Formula & Space group & Case & Theory & Remark & Result \\
\hline
WMo$_{3}$N$_{4}$ & P$\bar{6}$m2, #187 & - & GGA-PBEsol & - & density of states N(E) averaged over approximately E$_{F}$ ± 0.4 eV 0.409 states/eV per atom \\
BaSrTa$_{2}$O$_{6}$ & P4/mmm, #123 & neutral vacancy on the tantalum sublattice (V$_{Ta}$), simulation box of 30 atoms & GGA-PBEsol & - & density of states N(E) averaged over approximately E$_{F}$ ± 0.4 eV 0.108 states/eV per atom \\
SrGa$_{4}$ & I4/mmm, #139 & - & GGA-PBE & - & density of states N(E) averaged over approximately E$_{F}$ ± 0.4 eV 0.270 states/eV per atom \\
TiMoN$_{2}$ & P$\bar{6}$, #174 & niobium substitutional on molybdenum (Nb$_{Mo}$) (site 1 of 3), with 11.1% niobium & r²SCAN & - & density of states N(E) averaged over approximately E$_{F}$ ± 0.4 eV 0.164 states/eV per atom \\
HfZrS$_{2}$Te$_{2}$ & P3m1, #156 & neutral vacancy on the hafnium sublattice (V$_{Hf}$), simulation box of 24 atoms & LDA & - & density of states N(E) averaged over approximately E$_{F}$ ± 0.4 eV 0.294 states/eV per atom \\
TaNb$_{4}$N$_{5}$ & P$\bar{6}$m2, #187 & neutral vacancy on the tantalum sublattice (V$_{Ta}$), simulation box of 40 atoms & r²SCAN & - & density of states N(E) averaged over approximately E$_{F}$ ± 0.4 eV 0.186 states/eV per atom \\
TiFe & Pm-3m & Ag substituting for Fe, 1 in 16 & GGA-PBEsol & - & density of states N(E) averaged over approximately E$_{F}$ ± 0.4 eV 0.546 states/eV per atom \\
Hf$_{3}$InN$_{4}$ & Pm$\bar{3}$m, #221 & - & GGA-PBE & - & density of states N(E) averaged over approximately E$_{F}$ ± 0.4 eV 0.266 states/eV per atom \\
FeSe & P63/mmc & - & GGA-PBEsol & - & density of states N(E) averaged over approximately E$_{F}$ ± 0.4 eV 1.050 states/eV per atom; spin polarisation of the electronic states near the Fermi level -31.49 %; max. atomic spin moment m$_{s}$ 1.782 Bohr magnetons \\
Mg2AuCu3 & R-3m & neutral Au-on-Cu antisite, under -0.75% of biaxial strain in the (0001) plane ({111} on the underlying cubic axes), 24-atom cell & WC & - & density of states N(E) averaged over approximately E$_{F}$ ± 0.4 eV 0.373 states/eV per atom \\
1T-TiSe2 & P-3m1 & Bi substituting for Se, 1 in 18 & PBE+D3(BJ) & - & density of states N(E) averaged over approximately E$_{F}$ ± 0.4 eV 0.429 states/eV per atom \\
Sn2Si4C5Ge & Cm & neutral C interstitial, 36-atom cell & LDA & - & density of states N(E) averaged over approximately E$_{F}$ ± 0.4 eV 0.117 states/eV per atom \\
TiWN & Cm, #8 & - & GGA-PBEsol & - & density of states N(E) averaged over approximately E$_{F}$ ± 0.4 eV 0.389 states/eV per atom \\
Cd$_{4}$Mg$_{2}$S$_{3}$Se$_{3}$ & P$\bar{3}$m1, #164 & arsenic substitutional on sulfur (As$_{S}$) (next to 6 Mg), on 1 of 9 sublattice sites & revTPSS & doubtful & density of states N(E) averaged over approximately E$_{F}$ ± 0.4 eV 0.159 states/eV per atom \\
Zr$_{3}$NbN$_{4}$ & I4/mmm, #139 & - & GGA-PBE & - & density of states N(E) averaged over approximately E$_{F}$ ± 0.4 eV 0.410 states/eV per atom \\
Ni$_{3}$Al$_{4}$ & P$\bar{1}$, #2 & neutral nickel antisite on the aluminum site (Ni$_{Al}$) (site 2 of 2), simulation box of 35 atoms & r²SCAN & - & density of states N(E) averaged over approximately E$_{F}$ ± 0.4 eV 0.530 states/eV per atom \\